Calculated properties

gas-phase reaction SiMe3(NMe2) + NH3 → SiMe2(NH2)(NMe2) + CH4 by PBE0-D3(BJ) (remark: not checked against measurements; the barrier from the reactants' complex may be much higher) -> one-step activation enthalpy at 298 K relative to the separated reactants 198.6 kJ mol⁻¹, Eyring activation entropy of one step at 298 K and 1 bar, with separated reactants as reference -161 J/(mol K)